r2SCAN gives orthorhombic MnNiSi a mean atomic volume of 12.0 Å³/atom.
r2SCAN gives sillenite Bi12AlO20 a mean atomic volume of 15.6 Å³/atom.
r2SCAN+rVV10 predicts that Sr4PI5 (C2/m, #12) has a mean atomic volume of 40.3 Å³/atom.
r2SCAN+rVV10 predicts that the yttrium gallium oxide Y3GaO6 (Cmc21, #36) has a mean atomic volume of 13.2 Å³/atom.